DFT results

Si0.56Al0.3B0.14O1.78 glass | r2SCAN+rVV10 (remark: a learned potential made the glass; this method failed its lab check; its conductivities tend to be low) | Allen-Feldman thermal conductivity at 300 K: 0.916 W/(m K) | thermal diffusivity at 300 K: 0.503 mm²/s
Si0.95Zr0.05OxNy glass (N/(N+O) = 0.23) | r2SCAN+rVV10 (remark: a learned potential made the glass; this method failed its lab check; its conductivities tend to be low) | Allen-Feldman thermal conductivity at 300 K: 0.966 W/(m K) | thermal diffusivity at 300 K: 0.520 mm²/s
Ge34Se43Si23 glass | r2SCAN+rVV10 (remark: a learned potential made the glass; this method failed its lab check; its conductivities tend to be low) | Allen-Feldman thermal conductivity at 300 K: 0.209 W/(m K) | thermal diffusivity at 300 K: 0.145 mm²/s
Si–N–H glass (32 at.% Si, 18 at.% N and 50 at.% H, 1.859 g/cm3) | r2SCAN+rVV10 (remark: a learned potential made the glass; this method failed its lab check; its conductivities tend to be low) | Allen-Feldman thermal conductivity at 300 K: 0.503 W/(m K) | thermal diffusivity at 300 K: 0.281 mm²/s
amorphous As41Ge18Te41 | r2SCAN+rVV10 (remark: a learned potential made the glass; this method failed its lab check; its conductivities tend to be low) | Allen-Feldman thermal conductivity at 300 K: 0.133 W/(m K) | thermal diffusivity at 300 K: 0.103 mm²/s
Ti0.73Hf0.27O2 glass | r2SCAN+rVV10 (remark: a learned potential made the glass; this method failed its lab check; its conductivities tend to be low) | Allen-Feldman thermal conductivity at 300 K: 1.01 W/(m K) | thermal diffusivity at 300 K: 0.385 mm²/s
Si–C–N–H glass (49 at.% Si, 23 at.% C, 19 at.% N and 9 at.% H, 2.643 g/cm3) | r2SCAN+rVV10 (remark: a learned potential made the glass; this method failed its lab check; its conductivities tend to be low) | Allen-Feldman thermal conductivity at 300 K: 1.10 W/(m K) | thermal diffusivity at 300 K: 0.551 mm²/s
amorphous Zr56Ti23Al21 oxide | r2SCAN+rVV10 (remark: a learned potential made the glass; this method failed its lab check; its conductivities tend to be low) | Allen-Feldman thermal conductivity at 300 K: 1.09 W/(m K) | thermal diffusivity at 300 K: 0.429 mm²/s
Hf0.74Al0.18La0.08O1.87 glass | r2SCAN+rVV10 (remark: a learned potential made the glass; this method failed its lab check; its conductivities tend to be low) | Allen-Feldman thermal conductivity at 300 K: 0.821 W/(m K) | thermal diffusivity at 300 K: 0.327 mm²/s
Al0.95La0.05OxNy glass (N/(N+O) = 0.5) | r2SCAN+rVV10 (remark: a learned potential made the glass; this method failed its lab check; its conductivities tend to be low) | Allen-Feldman thermal conductivity at 300 K: 1.40 W/(m K) | thermal diffusivity at 300 K: 0.591 mm²/s
Si0.52Al0.35Y0.13OxNy glass (N/(N+O) = 0.15) | r2SCAN+rVV10 (remark: a learned potential made the glass; this method failed its lab check; its conductivities tend to be low) | Allen-Feldman thermal conductivity at 300 K: 1.00 W/(m K) | thermal diffusivity at 300 K: 0.478 mm²/s
Hf0.64Al0.29Zr0.07O1.855 glass | r2SCAN+rVV10 (remark: a learned potential made the glass; this method failed its lab check; its conductivities tend to be low) | Allen-Feldman thermal conductivity at 300 K: 0.872 W/(m K) | thermal diffusivity at 300 K: 0.343 mm²/s
As18Sb11Se63Sn8 glass | r2SCAN+rVV10 (remark: a learned potential made the glass; this method failed its lab check; its conductivities tend to be low) | Allen-Feldman thermal conductivity at 300 K: 0.153 W/(m K) | thermal diffusivity at 300 K: 0.115 mm²/s
Ti0.88Al0.12O1.94 glass | r2SCAN+rVV10 (remark: a learned potential made the glass; this method failed its lab check; its conductivities tend to be low) | Allen-Feldman thermal conductivity at 300 K: 1.24 W/(m K) | thermal diffusivity at 300 K: 0.472 mm²/s
B0.56Ca0.38Al0.06O1.31 glass | r2SCAN+rVV10 (remark: a learned potential made the glass; this method failed its lab check; its conductivities tend to be low) | Allen-Feldman thermal conductivity at 300 K: 0.751 W/(m K) | thermal diffusivity at 300 K: 0.344 mm²/s
Ge47Se53 glass | r2SCAN+rVV10 (remark: a learned potential made the glass; this method failed its lab check; its conductivities tend to be low) | Allen-Feldman thermal conductivity at 300 K: 0.196 W/(m K) | thermal diffusivity at 300 K: 0.134 mm²/s
Ta0.87Ti0.13O2.435 glass | r2SCAN+rVV10 (remark: a learned potential made the glass; this method failed its lab check; its conductivities tend to be low) | Allen-Feldman thermal conductivity at 300 K: 0.714 W/(m K) | thermal diffusivity at 300 K: 0.317 mm²/s
Sn0.68Zn0.23Hf0.09O1.77 glass | r2SCAN+rVV10 (remark: a learned potential made the glass; this method failed its lab check; its conductivities tend to be low) | Allen-Feldman thermal conductivity at 300 K: 0.794 W/(m K) | thermal diffusivity at 300 K: 0.319 mm²/s
In0.8Ga0.2O1.5 glass | r2SCAN+rVV10 (remark: a learned potential made the glass; this method failed its lab check; its conductivities tend to be low) | Allen-Feldman thermal conductivity at 300 K: 0.792 W/(m K) | thermal diffusivity at 300 K: 0.316 mm²/s
Ge0.74Bi0.2Al0.06O1.87 glass | r2SCAN+rVV10 (remark: a learned potential made the glass; this method failed its lab check; its conductivities tend to be low) | Allen-Feldman thermal conductivity at 300 K: 0.493 W/(m K) | thermal diffusivity at 300 K: 0.254 mm²/s
Hf0.54Y0.46O1.77 glass | r2SCAN+rVV10 (remark: a learned potential made the glass; this method failed its lab check; its conductivities tend to be low) | Allen-Feldman thermal conductivity at 300 K: 0.868 W/(m K) | thermal diffusivity at 300 K: 0.350 mm²/s
amorphous Ta83Hf11Ti6 oxide | r2SCAN+rVV10 (remark: a learned potential made the glass; this method failed its lab check; its conductivities tend to be low) | Allen-Feldman thermal conductivity at 300 K: 0.676 W/(m K) | thermal diffusivity at 300 K: 0.304 mm²/s
Ge23S24Sb6Se47 glass | r2SCAN+rVV10 (remark: a learned potential made the glass; this method failed its lab check; its conductivities tend to be low) | Allen-Feldman thermal conductivity at 300 K: 0.130 W/(m K) | thermal diffusivity at 300 K: 0.104 mm²/s
amorphous Hf56Al24Y20 oxynitride with 17% N | r2SCAN+rVV10 (remark: a learned potential made the glass; this method failed its lab check; its conductivities tend to be low) | Allen-Feldman thermal conductivity at 300 K: 0.797 W/(m K) | thermal diffusivity at 300 K: 0.328 mm²/s